compound & symmetry & case & method & remark & harmonic wavenumber [cm-1] \\
\hline
cubic scandium(III) oxide & Ia$\bar{3}$ & defect pair of a substitutional aluminum impurity at the scandium site and a substitutional nitrogen impurity at the oxygen site, charge +4, C1 symmetry, local vibrational mode: the 5th highest of 6 found about its light atoms, mostly of atoms other than the defect's N and Al & r2SCAN meta-GGA & its lab check passed, but had no case like this; may lie within the host's longitudinal optical band & 735 \\